Crystal	Space group	Theory	Mixing energy relative to CuInS2 and CuInTe2 in the I-42d structure [meV atom⁻¹]
In2Cu2TeS3	#5	GGA-PBEsol	24.84